Computed values

Ta3In in P4/mmm, (110) surface, 4.8 Å film by DFT (PBEsol) → surface energy per unit area 2.02 J m-2
Pd3S2(10-11) in R32, slab thickness = 8.7 Å by r2SCAN+SOC (remark: doubtful: it includes the strain energy of another functional's geometry) → surface energy per unit area 0.61 J m-2
GaIrGe2(110) in Cmcm, slab thickness = 10.7 Å by OFR2 (remark: doubtful: it includes the strain energy of another functional's geometry) → surface energy per unit area 1.26 J m-2
V5Al2 in C2/m, (001) surface, 19.9 Å film by r2SCAN meta-GGA → surface energy per unit area 2.65 J m-2
Mg5Rh6Cu in Immm, (001) surface, 19.4 Å film by PET-MAD-S 1.6 (machine-learned potential) → surface energy per unit area 1.80 J m-2
Sn4Cu(101) in P4/nbm, slab thickness = 4.3 Å by DFT (PBEsol) → surface energy per unit area 0.52 J m-2
K5H3F2 in C2/m, (010) surface, 3.8 Å film by DFT (PBEsol) → surface energy per unit area 0.31 J m-2
Cd2PbSTe2(11-20) in P3m1, slab thickness = 7.0 Å by MACE-MPA-0 (machine-learned potential) → surface energy per unit area 0.17 J m-2
MoIrAl in Imma, (001) surface, 11.2 Å film by r2SCAN meta-GGA → surface energy per unit area 2.08 J m-2
CoIrLaO6(11-20) in P312, slab thickness = 10.1 Å by r2SCAN+rVV10 (remark: doubtful: it includes the strain energy of another functional's geometry) → surface energy per unit area 1.53 J m-2
PtSiS(100) in Pca21, slab thickness = 8.6 Å by DFT (PBEsol) → surface energy per unit area 1.39 J m-2
BeSrSbH(11-20) in P3m1, slab thickness = 4.2 Å by r2SCAN meta-GGA → surface energy per unit area 0.73 J m-2
MgTaRh2 in P4/mmm, (110) surface, 10.7 Å film by DFT (PBEsol) → surface energy per unit area 2.02 J m-2
Rh3V(311) in Pm-3m, slab thickness = 5.7 Å by PET-MAD-S 1.6 (machine-learned potential) → surface energy per unit area 2.91 J m-2
Li2Ba2PSb in P-6m2, (11-20) surface, 4.7 Å film by r2SCAN meta-GGA → surface energy per unit area 0.54 J m-2
La2LiO3H(010) in Immm, slab thickness = 5.6 Å by HSE06 hybrid DFT → surface energy per unit area 1.12 J m-2